[GGA-PBEsol] Cu3AsSe4 (P-43m), at 0.5 GPa (remark: without LO-TO splitting): highest-frequency Γ mode without LO–TO splitting = 222 cm^-1
[r²SCAN] Mg1 N2 Ti1 (#166): volume per atom = 10 A^3/atom
[PET-MAD-S 1.6 (machine-learned potential)] Bi1 In4 P1 Sb2 (#38): enthalpy of formation = -0.2 eV/atom
[HSE06+D3(BJ)] MgPt3Se8 (R-3m): enthalpy of formation = -0.4 eV/atom
[r²SCAN] PdCuGa4 (P4/mmm): intrinsic resistivity at 300 K = 10 μΩ cm
[PBEsol+D3(BJ)] Al1 In1 S3 (#161), -4.5% uniaxial strain along [0001]: computed Eg = 1.6 eV
[HSE] LaPd (Cmcm): lowest ω_opt(Γ) (< 0 if imaginary) = 69.34 cm^-1
[HSE] Al1 As1 N1 Sc1 (#160), on the lattice of GaAlNAs: computed Eg = 0.0 eV
[PET-OMAD-S (machine-learned potential)] Pd2 Ta1 (#71): lowest ω_opt(Γ) (< 0 if imaginary) = 116.0 cm^-1
[GGA-PBEsol] ordered ZnSe0.5Te0.5 (#26) (remark: doubtful): total (electronic + ionic) dielectric constant = 11
[r²SCAN] Ba1 Li2 O4 Ti1 (#121), -0.75% uniaxial strain along [001]: a-axis length = 5.449 Å, lattice parameter c = 7.131 Å, ρ_calc = 4.126 g/cm³, average nearest-neighbor distance = 1.995 Å, smallest first-neighbour distance of oxygen = 1.826 Å, distance from oxygen to the furthest atom in its first coordination sphere = 1.826 Å
[HSE] Cd1 Mg1 S4 Zn2 (#111): computed Eg = 3.2 eV